DFT results

## gallium(III) nitride, Cu at an interstitial site
r2SCAN meta-GGA results
copper Bader net charge at a total defect charge of +1: 0.47 e

## Si₃Ge (P-4m2) containing 1.5×10²¹ C atoms/cm³ in place of 12.5% of the Ge atoms, ordered alloy supercell, periodic charge-neutral doping, pristine r2SCAN lattice constants, SOC not included
HSE06 on r2SCAN geometries results
remark: not checked against measurements
energy of the conduction valley at 0.33 of the way from Γ to Z relative to the band edge (undoped host): 0.180 eV
change on doping in the energy of the conduction valley at 0.33 of the way from Γ to Z relative to the band edge: -0.006 eV

## low-density non-crystalline InGaZnO₄ (mass density 5.53 g/cm³), Ga atom (bonded to 4 O; 3.74 Å from the defect) at interstitial H (charge -1; as a hydroxyl; nearest metals In at 2.6 Å, In at 2.7 Å, In at 2.9 Å, Ga at 3.1 Å and In at 3.3 Å)
HSE06 on r2SCAN geometries results
remark: such values missed their lab check; a learned potential made the glass; metals trap two of the electrons, and in HSE06 such forms are almost never as stable as charge +1
C_Q(⁷¹Ga): -24.1 MHz

## gas-phase dissociative electron attachment e⁻ + AlHEt → AlH + C2H5⁻
B2GP-PLYP-D3(BJ)//ωB97X-D3(BJ) results
remark: not checked against measurements
thermochemical onset at 0 K: 2.06 eV

## gaseous Ni(EtCp)⁻, triplet, anion of: (ethylcyclopentadienyl)nickel
ωB97M-V//ωB97X-D3(BJ) results
remark: the singlet is spin-contaminated, so the true gap is probably about twice this; a ground state's spin is unsure
E(singlet) − E(triplet): 0.07 eV

## amorphous In-Ga-Zn-O (In:Ga:Zn = 1:3:2), Ga atom (neighbours O at 1.83, 1.83, 1.83 and 1.89 Å; nearest metal Zn at 2.82 Å; 3.97 Å from the defect) at interstitial H (charge +1; as a hydroxyl; nearest metals Zn at 2.2 Å, Zn at 2.4 Å, Ga at 2.4 Å, Zn at 2.5 Å and Zn at 2.5 Å)
r2SCAN meta-GGA results
remark: such values missed their lab check; a learned potential made the glass
C_Q(⁷¹Ga): 10.3 MHz
asymmetry η_Q of the quadrupole coupling tensor: 0.39

## glassy Ga₂O₃, Ga atom (bonded to 4 O; 3.07 Å from the defect) at an O vacancy (charge +2; the missing O was bonded to 3 Ga; nearest metals Ga at 2.1 Å, Ga at 2.1 Å, Ga at 2.3 Å, Ga at 2.7 Å and Ga at 3.1 Å)
r2SCAN meta-GGA results
remark: not checked against measurements; a learned potential made the glass; without the cell's charged background, about 0.2 eV higher per unit of positive charge; with the core hole its sign may differ
Ga 1s binding energy shift in the initial-state approximation, relative to the Ga mean in the pristine film: 0.03 eV
initial-state Ga 1s core-level shift (CLS) from the same atom's binding energy in the pristine structure: -0.07 eV

## platinum dialuminide (space group No. 225), off-center substitutional C at the Al site
LAK + defect scattering theory results
remark: not checked against measurements
Δρ_0/c in the dilute limit: 8.65 μΩ cm per at.%

## gas-phase dissociation B(NMe2) → B + NMe2
ωB97M-V//ωB97X-D3(BJ) results
remark: not checked against measurements
ΔE_diss(0 K): 5.25 eV

## tetragonal (P42/nmc) HfO2 with La on 12.5% of the cation sites and W on 6.25% of the cation sites, stress-free, one quasi-random Hf26La4W2O64 cell
DFT (PBEsol) results
remark: not checked against measurements; the tetragonal cell is distorted, and is tetragonal only on average
shortest lattice parameter of the pseudocubic cell: 5.121 Å
length of the middle pseudocubic axis: 5.138 Å
longest pseudocubic lattice constant: 5.295 Å

## atomic H adsorbed on Ru(0001) precovered with 13.8 H per nm², 1.02 nm² cell
optB88-vdW//rev-vdW-DF2 results
remark: the same calculation in rev-vdW-DF2 missed its lab check on clean surfaces
formation energy referenced to gas-phase H₂: -0.44 eV
ΔE_ads relative to the clean surface (positive = weaker adsorption): 0.11 eV

## diamond cubic Si (space group Fd-3m), Al on Si's site next to B on Si's site, in its lowest form at each charge
DD-r2SCAN results
P_min (q = -1, E_F at VBM), lowest principal value of the elastic dipole tensor P_ij (P > 0 for expansion): -10.9 eV
second-largest principal value of the elastic dipole tensor P_ij at q = -1 with the Fermi level at the valence band edge (positive sign for expansion): -5.5 eV
maximum eigenvalue of the elastic dipole tensor P_ij for q = -1 and E_F = E_VBM (positive = expansive): -5.5 eV